Simulation summary

r2SCAN+rVV10 predicts that Fd-3m Si(100) on Fd-3m ZnFe2O4(100) has a work per unit area to separate the interface into two free surfaces of 3.04 J m⁻², a minimum atom–atom distance between film and substrate of 1.65 Å and an interface dipole barrier of -1.08 eV.
r2SCAN+rVV10 gives cubic CaSe(100) grown on tetragonal BaHfN2(001) a work per unit area to separate the interface into two free surfaces of 0.982 J m⁻², a minimum atom–atom distance between film and substrate of 2.85 Å and an interface dipole barrier of 2.52 eV.